First-principles data

Compound & Space group & Method & Theoretical minimum direct band gap [eV] & VRH shear modulus G [GPa] & E_VRH [GPa] & Hill-averaged Poisson ratio & Isotropic aggregate V_P [km/s] & Transverse acoustic velocity v_T in polycrystalline form [km/s] \\
\hline
MgZn4S3Se2 & Imm2 & HSE06 & 2.961 & 28.59 & 74.98 & 0.311 & 5.032 & 2.634 \\